DFT results

MoWO6, atomically thin sheet, -0.8% equibiaxial in-plane strain by HSE12s => CBM effective mass 0.47 mₑ
Na2BaGeSSe3 (space group P1, triclinic) by BEEF-vdW => CBM effective mass 0.50 mₑ
LuLiS2 (space group R-3m, rhombohedral) by DFT-PBEsol => CBM effective mass 0.40 mₑ
thortveitite (Sc2Si2O7), pressure: 3 GPa by mBJ => CBM effective mass 2.70 mₑ
PoSe2 (space group C2/m, monoclinic) by r2SCAN+rVV10 (remark: doubtful) => CBM effective mass 0.17 mₑ
CF-type Al2CaO4, pressure: 8 GPa by DFT-HSE06 => CBM effective mass 0.79 mₑ
HgCaPH (space group R-3m, rhombohedral) by HSE12 (remark: doubtful) => CBM effective mass 0.28 mₑ
Na2GaH5 (space group P4/mmm) by AM05 (remark: doubtful: the gap is so narrow that the bands may be inverted) => CBM effective mass 0.38 mₑ
V2MgO5 (space group Cmcm, orthorhombic), pressure: 6 GPa by DFT-PBEsol (remark: doubtful) => CBM effective mass 2.12 mₑ
ZrTeSe4 (space group C2/m, monoclinic), (100) biaxial strain, ε = +3% by v2-sregTM => CBM effective mass 0.15 mₑ
CuLiRbAs (space group P21/m, monoclinic), (001) biaxial strain, ε = +2% by DFT-PBEsol => CBM effective mass 0.29 mₑ
GaB2P3 (space group Imm2, orthorhombic) by PBEsol+D3(BJ) => CBM effective mass 0.32 mₑ
MgIn2Se2Te2 (space group C2), -3.6% biaxial strain in the (001) plane, other dimensions held by DFT-HSE06 => CBM effective mass 0.18 mₑ
ZrCdAg2SSe3 (space group Amm2, orthorhombic) by DFT-r2SCAN => CBM effective mass 0.71 mₑ
CSe2 (space group Cmce, orthorhombic) by r2SCAN+rVV10 (remark: doubtful) => CBM effective mass 1.60 mₑ
C9H6CrO3 (space group P21/m, monoclinic), pressure: 1 GPa by HSE06+D3 => CBM effective mass 2.35 mₑ
C3BrN (space group P21/m, monoclinic) by HSE06+D3 => CBM effective mass 1.02 mₑ
C18H8N4O2 (space group C2/m), at 1.5 GPa by r2SCAN+D3(BJ) (remark: doubtful) => CBM effective mass 1.33 mₑ
K4ThSe4 (space group C2/m) by DFT-PBEsol => CBM effective mass 0.44 mₑ
Zn2CdMgO4 (space group R3m, rhombohedral), (11-20) biaxial strain, ε = +1% by DFT (LDA) => CBM effective mass 0.15 mₑ
C25H23NSe (space group C2, monoclinic) by rVV10 (remark: doubtful) => CBM effective mass 2.71 mₑ
C14H24Si2 (space group C2/m, monoclinic), pressure: 0.5 GPa by HISS (remark: doubtful) => CBM effective mass 2.22 mₑ
ZnBa2S3 (space group Pnma, orthorhombic), (001) biaxial strain, ε = -0.8% by DFT-PBEsol => CBM effective mass 0.55 mₑ
C12H10Cl2HgN2O4 (space group P-1) by HSE12 => CBM effective mass 5.02 mₑ
Al3Ga3InAs7 (space group R3m, rhombohedral), (0001) biaxial strain, ε = -2.25% by r2SCAN+D4 => CBM effective mass 0.09 mₑ
Ga3In2P5 (space group Imm2, orthorhombic), (100) biaxial strain, ε = +1.6% by DFT-PBEsol => CBM effective mass 0.07 mₑ
C7H4BrNS (space group P21, monoclinic), pressure: 3 GPa by r2SCAN+D3(BJ) => CBM effective mass 1.54 mₑ
ZrGeO4 (space group I41/a, tetragonal), (001) biaxial strain, ε = -1% by DFT-HSE06 => CBM effective mass 0.99 mₑ
C10H5Cl2NO2 (space group P-1, triclinic), pressure: 2 GPa by rVV10 (remark: doubtful) => CBM effective mass 4.77 mₑ
HgZnCdMgTe4 (space group Pmm2, orthorhombic) by mBJ => CBM effective mass 0.15 mₑ
Rb2CuBrCl2I (space group Amm2) by DFT-r2SCAN (remark: not the ground state; doubtful) => CBM effective mass 1.01 mₑ
NaCsO2 (space group C2/c, monoclinic) by LAK => CBM effective mass 0.74 mₑ